We ran DFT-r2SCAN on amorphous InGaZnO_x (In/Ga/Zn molar ratio 2/1/2) (without defects) (remark: such values missed their lab check; a learned potential made the glass) and found that its mean absolute ¹⁷O quadrupolar coupling constant C_Q averaged over 4 quenched samples is 3.17 MHz, its ¹⁷O NMR quadrupolar coupling C_Q (mean absolute value, minimum over 4 melt-quench models) is 3.04 MHz, its mean absolute C_Q(¹⁷O), max. of 4 quenched samples is 3.37 MHz, its scatter (1σ) of the mean size of the quadrupole coupling C_Q of ¹⁷O (over 4 quenched samples) is 0.14 MHz, its mean size of the quadrupole coupling C_Q of ⁶⁷Zn (mean over 4 quenched samples) is 21.6 MHz and its mean size of the quadrupole coupling C_Q of ⁶⁷Zn (lowest of 4 quenched samples) is 19.5 MHz. We ran DFT-r2SCAN on amorphous InGaZnO_x (In/Ga/Zn molar ratio 1/1/2) (without defects) (remark: such values missed their lab check; a learned potential made the glass) and found that its mean absolute ¹⁷O quadrupolar coupling constant C_Q averaged over 6 quenched samples is 3.50 MHz, its ¹⁷O NMR quadrupolar coupling C_Q (mean absolute value, minimum over 6 melt-quench models) is 3.29 MHz, its mean absolute C_Q(¹⁷O), max. of 6 quenched samples is 3.67 MHz, its scatter (1σ) of the mean size of the quadrupole coupling C_Q of ¹⁷O (over 6 quenched samples) is 0.12 MHz, its mean size of the quadrupole coupling C_Q of ⁶⁷Zn (mean over 6 quenched samples) is 22.1 MHz and its mean size of the quadrupole coupling C_Q of ⁶⁷Zn (lowest of 6 quenched samples) is 20.1 MHz.